First-principles data

| Crystal | Case | Functional | Shortest Br(adsorbate)-N(surface) bond length [angstrom] | Shortest N-H···Br hydrogen bond length, from surface H to acceptor Br [angstrom] | Largest change in Br–Br bond distance upon adsorption [angstrom] |
|---|---|---|---|---|---|
| Br2 adsorbed on β-Si3N4(0001) with 6.0 NH2 and 6.0 NH per nm² | coverage 0.67 per nm², intact | r2SCAN+rVV10 | 2.31 | 2.52 | 0.190 |